Calculated properties

r2SCAN molecular dynamics run on GaN(0001) with three Cl for every four top Ga atoms, recoil ejection of N from the surface, N atom 2.76 Å below the topmost atom, with 4 N-Ga bonds to the surface, 12.44 eV recoil along the outward surface normal, 1.05 nm² cell, 0 K, single trajectory finished: magnetization integrated over the atomic spheres of the N at 49.71 fs = 1.74 μB, magnetization integrated over the atomic spheres of the N at 64.56 fs = 1.87 μB, magnetization integrated over the atomic spheres of the N at 76.51 fs = 1.90 μB, magnetization integrated over the atomic spheres of the N at 90.89 fs = 1.92 μB